Calculated properties

crystal, system, functional, atom height above the monolayer mid-plane [Å], net Bader charge of K [e], Hirshfeld spin moment of K [μ_B], total magnetization [μ_B], shortest K-S distance [Å], shortest K-Nb distance [Å]
"single K atom on S-deficient freestanding monolayer 1H-NbS2, one S atom removed from the top surface", transition state for permeation through the layer, rev-vdW-DF2, -0.63, 0.70, 0.00, 0, 2.68, 3.07